Simulation summary

Q: What does r2SCAN with HSE06 band edges give for zinc-site lithium in ZnTiF6 (No. 148) (remark: further charges may be stable)?
A: The 300 K emission peak width (FWHM) for capture of a CBM electron by the 0 charge state is 0.92 eV.

Task: estimate the r2SCAN with HSE06 band edges result for a native vanadium interstitial in Zn2VN3 (No. 36) (remark: further charges may be stable).
Answer: full width at half maximum of the emission band at 300 K for hole capture at charge +2 0.38 eV

Task: estimate the r2SCAN with HSE06 band edges result for a native oxygen interstitial in akimotoite (MgSiO3) (No. 148) (remark: further charges may be stable).
Answer: full width at half maximum of the emission band at 300 K for hole capture at charge -2 0.88 eV

Q: What does r2SCAN with HSE06 band edges give for oxygen-site fluorine in Li7TaO6 (No. 146) (site 9b at 0.05 0.68 0.09)?
A: The full width at half maximum of the emission band at 300 K for hole capture at charge 0 is 0.79 eV.